Computed values

- NNb (Fm-3m, cubic), [100] compression with full transverse and shear relaxation: RPBE (remark: not checked against measurements; in r2SCAN the structure is unstable, or nearly so, even before it's strained; earlier instabilities weren't tested) ideal compressive strength (first maximum of the true stress) 381.6 GPa, engineering compressive strain at the ideal compressive strength 25.5 %